Computed values

Calculations on Ga2AlN3 [P3m1, #156] (+2% isotropic strain within the (0001) plane) with PBEsol on HSE06 bands with spin–orbit coupling yield an orientation-averaged electron mobility at 300 K of 1476 cm²/Vs, an average electron mobility μ_e parallel to the strain plane at 300 K of 1565 cm²/Vs, a mobility of electrons along the normal to the strained plane at T = 300 K of 1300 cm²/Vs, a μ_h (300 K, directional average) of 80.88 cm²/Vs, a ⟨μ_h⟩ in the strained plane (300 K) of 36.85 cm²/Vs and a 300 K hole mobility in the direction normal to the strained plane of 168.9 cm²/Vs. Calculations on 3C-silicon carbide with PBEsol on HSE06 bands with spin–orbit coupling yield an orientation-averaged electron mobility at 300 K of 2053 cm²/Vs, an average electron mobility μ_e parallel to the strain plane at 300 K of 2053 cm²/Vs, a mobility of electrons along the normal to the strained plane at T = 300 K of 2053 cm²/Vs, a μ_h (300 K, directional average) of 168.0 cm²/Vs, a ⟨μ_h⟩ in the strained plane (300 K) of 168.0 cm²/Vs and a 300 K hole mobility in the direction normal to the strained plane of 168.0 cm²/Vs. Experiment gives it an electron mobility of 1000 cm²/(V s) (3C, 300 K, Hall mobility) and a hole mobility of 0.005 m²/(V s) (3C, 300 K, undoped). With PBEsol on HSE06 bands with spin–orbit coupling, we obtain for rock salt barium sulfide (-1.6% isotropic strain within the (110) plane) an orientation-averaged electron mobility at 300 K of 43.08 cm²/Vs, an average electron mobility μ_e parallel to the strain plane at 300 K of 42.85 cm²/Vs and a mobility of electrons along the normal to the strained plane at T = 300 K of 43.52 cm²/Vs. Calculations on c-boron phosphide (under an applied pressure of 5 GPa) with PBEsol on HSE06 bands with spin–orbit coupling yield an orientation-averaged electron mobility at 300 K of 1340 cm²/Vs and a μ_h (300 K, directional average) of 976.7 cm²/Vs. In the lab, BP (sphalerite, low-temperature, F-43m) at ambient pressure shows a hole mobility of 70 cm²/(V s) (298 K). In the lab, BP (zincblende, F-43m) at ambient pressure shows an electron mobility of 120 cm²/(V s). With PBEsol on HSE06 bands with spin–orbit coupling, we obtain for indium nitride [F-43m, #216] an orientation-averaged electron mobility at 300 K of 10420 cm²/Vs. As measured, InN (F-43m) has an electron mobility of 220 cm²/(V s) (zincblende, 300 K). Calculations on InAlN2 [R3m] with PBEsol on HSE06 bands with spin–orbit coupling yield an orientation-averaged electron mobility at 300 K of 1193 cm²/Vs, a μ_e in the basal plane at 300 K of 1112 cm²/Vs, an electron mobility (∥ c, 300 K) of 1354 cm²/Vs, a μ_h (300 K, directional average) of 49.34 cm²/Vs, a μ_h in the basal plane at 300 K of 67.21 cm²/Vs and a hole mobility along the c axis at 300 K of 13.60 cm²/Vs. Calculations on w-boron nitride [P63mc, #186] (applied [1-100]–[0001] shear of +1.5%) with PBEsol on HSE06 bands with spin–orbit coupling yield an orientation-averaged electron mobility at 300 K of 2594 cm²/Vs and a μ_h (300 K, directional average) of 536.3 cm²/Vs. Measurements on BN (cubic, F-43m) find a hole mobility of 500 cm²/(V s) (5e+18 carriers per cm³, Hall mobility, p-type). Measurements on BN (zincblende, F-43m) find an electron mobility of 200 cm²/(V s) (n-type, highest achieved, donor density 6e16 cm-3). With PBEsol on HSE06 bands with spin–orbit coupling, we obtain for zinc blende beryllium selenide an orientation-averaged electron mobility at 300 K of 547.5 cm²/Vs, a μ_e along the stress axis at 300 K of 547.5 cm²/Vs, an average electron mobility perpendicular to the stress at 300 K of 547.5 cm²/Vs, a μ_h (300 K, directional average) of 271.8 cm²/Vs, a 300 K mobility of holes in the loading direction of 271.8 cm²/Vs and a mean hole mobility transverse to the applied stress at 300 K of 271.8 cm²/Vs.